{"compound": "HfCeGe2O8", "space_group": "I-4m2", "method": "HSE06", "computed minimum direct energy gap [eV]": 3.82, "computed band gap including spin-orbit coupling [eV]": 3.66, "computed smallest same-k valence-to-conduction gap with SOC [eV]": 3.69}
{"compound": "BaFe2P4O14", "space_group": "P-1", "method": "r²SCAN+U", "Ba 5p electron count per atom (filled states)": 6.0, "DOS-weighted average of E − E_VBM over occupied Ba 5p states [eV]": -10.42, "Fe 3d electron count per atom (filled states)": 5.6, "DOS-weighted average of E − E_VBM over occupied Fe 3d states [eV]": -5.60, "P 3p electron count per atom (filled states)": 1.1, "DOS-weighted average of E − E_VBM over occupied P 3p states [eV]": -5.23}